[r2SCAN+rVV10] orthorhombic AcLuS3 in Cmcm, orthorhombic: theoretical energy gap = 1.2 eV
[r²SCAN] ZrPtGe in F-43m: net magnetization = 0.0 Bohr magnetons per atom
[r²SCAN] rhombohedral Al3Ba2CaSi3 in R32, rhombohedral: net magnetization = 0.0 Bohr magnetons per atom
[r²SCAN] triclinic Mo2RuSe4 in P1, triclinic: volumetric mass density = 6.64 g/cm^3, E_hull (compound itself excluded from the hull) = 48 meV atom⁻¹, E_coh per atom = 4.58 eV atom⁻¹
[PBE] YW2B6 in Immm: volumetric mass density = 9.22 g/cm^3, E_coh per atom = 6.95 eV atom⁻¹, DOS(E_F) = 0.21 per eV per atom
[r²SCAN] orthorhombic ferric fluoride in Cmcm, orthorhombic: net magnetization = 0.0 Bohr magnetons per atom
[r2SCAN+rVV10] orthorhombic Ag3S4V in Pmn21, orthorhombic: volume = 22 Å³ per atom
[r²SCAN] rhombohedral Bi2EuS4 in R-3m, rhombohedral (remark: the magnetic order is undecided): net magnetization = 1.0 Bohr magnetons per atom
[r2SCAN+rVV10] trigonal Cl6LiTeTl in P312, trigonal: volumetric mass density = 3.53 g/cm^3, E_hull (compound itself excluded from the hull) = 39 meV atom⁻¹, E_coh per atom = 2.77 eV atom⁻¹
[r2SCANh] orthorhombic cupric chromate in Cmcm, orthorhombic: theoretical energy gap = 2.2 eV
[PBE] hexagonal lithium borocarbide in P-6m2, hexagonal: bulk elastic modulus = 152 GPa
[r²SCAN] tetragonal AsBaMn2O6 in I4mm, tetragonal: net magnetization = 0.0 Bohr magnetons per atom